Computed values

A neutral vacancy on the S sublattice in CoSO (P3m1) (simulation box of 27 atoms) was studied in PBEsol, where its net μ<sub>spin</sub> per cell equals 4.066 μB and its largest local spin magnetic moment μ<sub>spin</sub> equals 0.698 μB.

Within PBEsol, a neutral vacancy on the Mg sublattice in magnesium germanium nitride (P3m1) (simulation box of 36 atoms) (remark: doubtful) is found to have a net μ<sub>spin</sub> per cell of 2 μB.

A Ru-on-Mn substitution (site 1 of 2) in MgMn<sub>4</sub>O<sub>6</sub> (P-1) (site fraction 1/12) was studied in AM05, where its net μ<sub>spin</sub> per cell equals 1 μB and its largest local spin magnetic moment μ<sub>spin</sub> equals 4.240 μB.

The neutral Nb self-interstitial in Y<sub>2</sub>TaNbO<sub>8</sub> (C2) (simulation box of 24 atoms) was studied in SCAN, where its net μ<sub>spin</sub> per cell equals 1 μB and its largest local spin magnetic moment μ<sub>spin</sub> equals 0.354 μB.

Within r2SCAN+rVV10, an Y-on-Sr substitution in tetragonal strontium carbide (site fraction 1/8) (remark: doubtful: the moment doesn't fit the electron count, so bands are partly filled on this k-mesh) is found to have a net μ<sub>spin</sub> per cell of 0.547 μB and a largest local spin magnetic moment μ<sub>spin</sub> of 0.037 μB.

Within LDA, a neutral In-on-Te antisite defect (next to 3 Ga) in InGaTe<sub>2</sub> (P-6m2) (simulation box of 32 atoms) (remark: doubtful: the moment doesn't fit the electron count, so bands are partly filled on this k-mesh) is found to have a net μ<sub>spin</sub> per cell of 0.551 μB and a largest local spin magnetic moment μ<sub>spin</sub> of 0.160 μB.

Within PBEsol, a neutral N vacancy (site 1 of 8) in SnGe3Si2N8 (Pm) (28-atom cell) (remark: doubtful) is found to have a net μ<sub>spin</sub> per cell of 0.224 μB and a largest local spin magnetic moment μ<sub>spin</sub> of 0.021 μB.

Be substituting for B in CuBS2 (I-42d) (1 in 8) was studied in r2SCAN, where its net μ<sub>spin</sub> per cell equals 0.923 μB and its largest local spin magnetic moment μ<sub>spin</sub> equals 0.068 μB.

A neutral vacancy on the As sublattice (site 2 of 5) in Ga<sub>4</sub>AlAs<sub>5</sub> (Cm) (simulation box of 30 atoms) was studied in PBE (remark: doubtful), where its net μ<sub>spin</sub> per cell equals 0.475 μB and its largest local spin magnetic moment μ<sub>spin</sub> equals 0.035 μB.

A B-on-Si substitution (site 2 of 2) in coesite (silica) (C2/c) (site fraction 1/8) was studied in PBEsol, where its net μ<sub>spin</sub> per cell equals 1 μB and its largest local spin magnetic moment μ<sub>spin</sub> equals 0.204 μB.

Within PBE, a neutral vacancy on the Sn sublattice in rutile tin dioxide (P4<sub>2</sub>/mnm) (simulation box of 24 atoms) is found to have a net μ<sub>spin</sub> per cell of 4 μB and a largest local spin magnetic moment μ<sub>spin</sub> of 0.559 μB.

N at a substitutional site in a sheet of carbon (site fraction 1/32) was studied in LDA (remark: doubtful), where its net μ<sub>spin</sub> per cell equals 0.445 μB and its largest local spin magnetic moment μ<sub>spin</sub> equals 0.029 μB.

Sb substituting for Te in Cd3Se2Te (P3m1) (1 in 4) was studied in PBEsol (remark: doubtful: the moment doesn't fit the electron count, so bands are partly filled on this k-mesh), where its net μ<sub>spin</sub> per cell equals 0.663 μB and its largest local spin magnetic moment μ<sub>spin</sub> equals 0.138 μB.

Within PBEsol, a Ta-on-Zr substitution (site 1 of 2) in Zr<sub>2</sub>GeSiO<sub>8</sub> (I-4) (site fraction 1/4) is found to have a net μ<sub>spin</sub> per cell of 0.999 μB.

The neutral Au self-interstitial in potassium tetrachloroaurate (P2<sub>1</sub>/c) (simulation box of 24 atoms) was studied in PBEsol+D3(BJ) (remark: doubtful), where its net μ<sub>spin</sub> per cell equals 0.986 μB and its largest local spin magnetic moment μ<sub>spin</sub> equals 0.377 μB.

Within HSE06, tellurium replacing selenium in WVS3Se (No. 156) (1 in 4) is found to have a net μ<sub>spin</sub> per cell of 3.999 μB and a largest local spin magnetic moment μ<sub>spin</sub> of 1.064 μB.

The neutral Nb self-interstitial in NbS<sub>2</sub>Cl<sub>2</sub> (C2/m) (simulation box of 30 atoms) was studied in LDA, where its net μ<sub>spin</sub> per cell equals 0.906 μB and its largest local spin magnetic moment μ<sub>spin</sub> equals 0.506 μB.

A neutral N vacancy in BC2N (P2221) (under -0.8% of biaxial strain in the (010) plane, 64-atom cell) was studied in PBE, where its net μ<sub>spin</sub> per cell equals 0.999 μB and its largest local spin magnetic moment μ<sub>spin</sub> equals 0.246 μB.

A neutral vacancy on the As sublattice (site 1 of 2) in Al<sub>4</sub>PSbAs<sub>2</sub> (I-4) (simulation box of 32 atoms) was studied in HSEsol (remark: doubtful), where its net μ<sub>spin</sub> per cell equals 0.000 μB and its largest local spin magnetic moment μ<sub>spin</sub> equals 0.000 μB.

The neutral H self-interstitial in H<sub>2</sub>MnO<sub>2</sub> (C2/m) (simulation box of 30 atoms) was studied in LDA (remark: doubtful), where its net μ<sub>spin</sub> per cell equals 0.003 μB and its largest local spin magnetic moment μ<sub>spin</sub> equals 4.757 μB.

Within r2SCAN+rVV10, a neutral In vacancy in ScInN2 (R-3m) (under +2% of biaxial strain in the (0001) plane ({111} on the underlying cubic axes), 28-atom cell) is found to have a net μ<sub>spin</sub> per cell of 2.994 μB and a largest local spin magnetic moment μ<sub>spin</sub> of 0.264 μB.

P substituting for S in LiScS2 (R-3m) (1 in 26) was studied in PBEsol (remark: doubtful: the moment doesn't fit the electron count, so bands are partly filled on this k-mesh), where its net μ<sub>spin</sub> per cell equals 0.819 μB and its largest local spin magnetic moment μ<sub>spin</sub> equals 0.182 μB.

Within PBEsol, a Zr-on-Ta substitution in Li<sub>2</sub>TaNbO<sub>6</sub> (R3) (site fraction 1/4) (remark: doubtful) is found to have a net μ<sub>spin</sub> per cell of 0.999 μB and a largest local spin magnetic moment μ<sub>spin</sub> of 0.082 μB.

Within PBE, a neutral N vacancy in gamma-Si3N4 (Fd-3m) (28-atom cell) (remark: doubtful) is found to have a net μ<sub>spin</sub> per cell of 0.332 μB and a largest local spin magnetic moment μ<sub>spin</sub> of 0.063 μB.

Within PBE+D3(BJ), a Sb-on-Mo substitution in WMoS<sub>4</sub> (P-6m2) (doped at 1 in 4, biaxially strained by +2% in the (0001) plane) (remark: doubtful) is found to have a net μ<sub>spin</sub> per cell of 0.926 μB and a largest local spin magnetic moment μ<sub>spin</sub> of 0.191 μB.

Within PBEsol, an O-on-F substitution in lead fluoride (R-3m) (doped at 1 in 16, biaxially strained by -3% in the (111) plane) is found to have a net μ<sub>spin</sub> per cell of 1 μB and a largest local spin magnetic moment μ<sub>spin</sub> of 0.382 μB.

Within PBE, a neutral vacancy on the Na sublattice in Cs<sub>2</sub>NaCl<sub>3</sub> (P-3m1) (simulation box of 24 atoms) is found to have a net μ<sub>spin</sub> per cell of 0.995 μB and a largest local spin magnetic moment μ<sub>spin</sub> of 0.132 μB.

An Ag-on-Zn substitution in K<sub>4</sub>ZnP<sub>2</sub> (R-3m) (+3% biaxial strain in the (0001) plane (indexed on the ordered cell), 1 in 4) was studied in PBE, where its net μ<sub>spin</sub> per cell equals 1 μB and its largest local spin magnetic moment μ<sub>spin</sub> equals 0.314 μB.

A neutral Cd vacancy in CdHgS2 (R3m) (28-atom cell) was studied in PBEsol (remark: doubtful), where its net μ<sub>spin</sub> per cell equals 0.204 μB and its largest local spin magnetic moment μ<sub>spin</sub> equals 0.020 μB.

A Zr-on-Sc substitution in NaScAg<sub>2</sub>As<sub>2</sub> (P-62m) (site fraction 1/6) was studied in PBE, where its net μ<sub>spin</sub> per cell equals 1 μB and its largest local spin magnetic moment μ<sub>spin</sub> equals 0.225 μB.

Within PBEsol, a Mn-on-Fe substitution in epsilon-iron monosilicide (P2<sub>1</sub>3) (site fraction 1/16) is found to have a net μ<sub>spin</sub> per cell of 1.002 μB and a largest local spin magnetic moment μ<sub>spin</sub> of 0.646 μB.

Within r2SCAN, a S-on-Cl substitution in RbVCl<sub>3</sub> (P6<sub>3</sub>/mmc) (8.33% S-doped) is found to have a net μ<sub>spin</sub> per cell of 11 μB and a largest local spin magnetic moment μ<sub>spin</sub> of 2.570 μB.